First-principles data

| Formula | System | Functional | Remark | Result |
|---|---|---|---|---|
| Al- and Ta-codoped o-ZrO2 (Pca2₁), Al at 6.25% and Ta at 6.25% of the cation sublattice | Zr28Al2Ta2O64 SQS (one configuration), (001) film strained biaxially by 0%, collective polarization reversal with role reversal of polar and spacer layers | DFT (LDA) | not checked against measurements | polarization switching barrier 39.5 meV per formula unit; reaction energy of polarization switching, E_final − E_initial, without dopant rearrangement 8.7 meV per formula unit; P_sp (half the switching charge along c) 50.9 μC cm⁻² |
| hydroxylated monoclinic HfO2(-111), with 2.3 terminal OH, 2.3 bridging OH and 2.3 H2O per nm² | reaction O-H* + InMe3 → O-InMe2* + CH4 (first ligand exchange), 1.31 nm² cell | transition-state theory on rev-vdW-DF2//r2SCAN+rVV10 | r2SCAN+rVV10 missed its lab check on barriers; other bonds change too | log10 of the surface reaction rate constant in s⁻¹, starting from the adsorbed state, at 100 °C 7.3; log10 of the surface reaction rate constant in s⁻¹, starting from the adsorbed state, at 200 °C 8.6; log10 of the surface reaction rate constant in s⁻¹, starting from the adsorbed state, at 300 °C 9.5; log10 of the surface reaction rate constant in s⁻¹, starting from the adsorbed state, at 400 °C 10.1 |
| a-GaZnO (Ga:Zn = 1:5) | Zn atom (with a share of the trapped electrons; neighbours O at 1.96, 1.99 and 2.08 Å; nearest metal Zn at 2.48 Å; 1.87 Å from the defect) at an O vacancy (charge 0; the missing O was bonded to 4 Zn; nearest metals Zn at 1.5 Å, Zn at 1.5 Å, Zn at 1.9 Å, Zn at 2.4 Å and Zn at 3.4 Å) | DFT-r2SCAN | not checked against measurements; a learned potential made the glass; with the core hole its sign may differ | Zn 1s binding energy shift in the initial-state approximation, relative to the Zn mean in the pristine film 0.92 eV; defect-induced initial-state shift in the Zn 1s binding energy of the same atom 0.63 eV |
| Mo(C6H6)(CO)3 adsorbed on Mo(110) already carrying 9.1 O adatoms per square nanometre | surface cell area 1.75 nm² | rev-vdW-DF2 | this method missed its lab check on clean surfaces | adsorption energy E_ads (negative = bound) -4.48 eV |
| CH3OH* → CH2OH* + H* step on ruthenium(0001) carrying 1.9 preadsorbed 1,3-cyclohexadiene (chd) molecules per nm² | 1.59 nm² cell, chd: 1,3-cyclohexadiene | rev-vdW-DF2 | this method missed its lab check on clean surfaces' barriers; any barrier to entering the layer is left out | transition-state level on the energy profile, with the gas-phase reactant as zero 0.15 eV |
| β-Si3N4(0001) with 6.0 NH2 and 6.0 NH per nm² | band of the rock of NH2 bonded to Si (5 modes per cell) at the reacting site before the step N-H* + Hf(NMe2)4 → N-Hf(NMe2)3* + HNMe2, 1.5 nm² cell | rev-vdW-DF2 | not checked against measurements | absolute IR intensity A per cell (E-field perpendicular to the surface) 5.9 km/mol |
| amorphous In-Ga-Zn-O (In:Ga:Zn = 3:2:1) | O atom (bonded to 4 In; 3.58 Å from the defect) at interstitial H (charge -1; as a hydroxyl; nearest metals In at 2.5 Å, In at 2.6 Å, Ga at 2.6 Å, In at 2.6 Å and In at 2.8 Å) | DFT-r2SCAN | such values missed their lab check; a learned potential made the glass; it may ionize in a larger cell; metals trap two of the electrons, and in HSE06 such forms are almost never as stable as charge +1 | ¹⁷O QCC (C_Q) -2.86 MHz; EFG asymmetry parameter η 0.77 |
| gaseous InH2(NMe2) | name: (dimethylamido)dihydridoindium | G0W0@ωB97X-D3(BJ)//ωB97X-D3(BJ) | not checked against measurements | binding energy of the occupied level numbered 8 from the HOMO, degenerate sets counted once 15.2 eV; binding energy of the occupied level numbered 9 from the HOMO, degenerate sets counted once 16.0 eV; binding energy of the occupied level numbered 10 from the HOMO, degenerate sets counted once 19.7 eV; binding energy of the occupied level numbered 11 from the HOMO, degenerate sets counted once 22.7 eV; binding energy of the occupied level numbered 12 from the HOMO, degenerate sets counted once 24.3 eV; binding energy of the occupied level numbered 13 from the HOMO, degenerate sets counted once 27.2 eV |
| ruthenium diffusion along the Σ5 (210)[001] symmetric tilt grain boundary in fcc rhodium | - | DFT-r2SCAN | this method missed its lab check | Q = E_f + E_m along [001] (E_f = 0 if no defect must form) 2.16 eV; Q = E_f + E_m along [1-20] (E_f = 0 if no defect must form) 2.38 eV |
| amorphous InGaZnO4 with 6.9 OH groups/nm² | N atom (bonded to 2 C and Si) of intact adsorbed SiH2(NEt2)2, θ = 0.43 nm⁻² | r2SCAN+rVV10 | one small patch, and a learned potential made the glass; the surface is metastable, as it has a lower form; at best metastable, as a reacted form is lower; a bond of the surface opens | shortest N–C bond length 1.45 Å; max. N-C bond distance 1.46 Å; bond distance R(N–Si) 1.74 Å; height z (z = 0 at the top heavy atom of the adsorbate-free surface) 2.5 Å |
| alpha-quartz silicon(IV) oxide | (S_O–Al_Si) defect complex, charge +1, C1 symmetry, atom: the defect's Al, with 4 O as neighbours | RPBE at r2SCAN's lattice | the structure may be metastable in r2SCAN | ω_E (stiffest axis, all other atoms clamped) 629 1/cm |
| a-InGaO (In:Ga = 2:1) | Ga atom (bonded to 5 O; 3.68 Å from the defect) at an O vacancy holding two H (charge 0; as two H on metals; the missing O was bonded to 2 In and 2 Ga; nearest metals Ga at 2.0 Å, Ga at 2.0 Å, In at 2.6 Å, In at 2.6 Å and Ga at 3.5 Å) | DFT-r2SCAN | not checked against measurements; a learned potential made the glass; with the core hole its sign may differ | Ga 1s binding energy shift in the initial-state approximation, relative to the Ga mean in the pristine film 0.33 eV; defect-induced initial-state shift in the Ga 1s binding energy of the same atom -0.04 eV |